{"compound": "VW5Mo6", "space_group": "Immm", "system": "(001) surface, 19.9 Å film", "method": "DFT (r2SCAN)", "remark": "doubtful", "average DOS within approximately ±0.2 eV of the Fermi level [states/eV per atom]": 0.582}
{"compound": "Au3Sb2", "system": "(0001)-oriented film, approx. thickness 8 Å, Pt instead of the outermost Au", "method": "WC", "average DOS within approximately ±0.2 eV of the Fermi level [states/eV per atom]": 0.550}
{"compound": "Ca5Zn4Ge", "space_group": "P4/mmm", "method": "BEEF-vdW", "average DOS within approximately ±0.2 eV of the Fermi level [states/eV per atom]": 0.677}
{"compound": "CuSnSb", "space_group": "P3m1", "method": "mTASK", "average DOS within approximately ±0.2 eV of the Fermi level [states/eV per atom]": 0.341, "mean carrier speed at the Fermi energy [10⁵ m/s]": 11.48}
{"compound": "Ag2Sn", "space_group": "I4/mmm", "system": "(100) surface, 9.1 Å film", "method": "DFT (PBEsol)", "average DOS within approximately ±0.2 eV of the Fermi level [states/eV per atom]": 0.320}
{"compound": "La3Pt3Ge", "space_group": "P-1", "system": "(010) surface, 10.9 Å film", "method": "DFT (r2SCAN)", "average DOS within approximately ±0.2 eV of the Fermi level [states/eV per atom]": 0.745}
{"compound": "CaFe2Si2", "space_group": "I4/mmm", "system": "(101) surface, 7.2 Å film", "method": "DFT (r2SCAN)", "average DOS within approximately ±0.2 eV of the Fermi level [states/eV per atom]": 0.396, "spin polarisation near the Fermi level [%]": 15.40, "largest atomic spin magnetic moment [μ_B]": 2.321}
{"compound": "CaZn2AlSi", "system": "(100)-oriented film, t_film ≈ 12 Å, surface ∥ parent {100}_tet, Sr replacing the outermost Ca", "method": "hybrid DFT (HSE06)", "average DOS within approximately ±0.2 eV of the Fermi level [states/eV per atom]": 0.292}